First-principles data

Within r²SCAN ΔSCF on r²SCAN+rVV10 geometries, a C atom (bonded to 3 H and Al; C-Al 1.96 Å) of intact adsorbed AlMe2Cl on hydroxylated α-cristobalite SiO₂(101) (single silanols, 4.9 OH/nm²) (coverage 0.61 per nm²) (remark: not checked against measurements) is found to have a C 1s photoelectron binding-energy shift ΔEb, taking C bonded to 3 H and Al in gaseous AlCl(CH3)2 as zero of -0.91 eV, an initial-state part of the C 1s shift (relative to C bonded to 3 H and Al in gaseous AlMe2Cl) of -0.16 eV and a final-state (screening) part of the C 1s shift (relative to C bonded to 3 H and Al in gaseous AlMe2Cl) of -0.75 eV.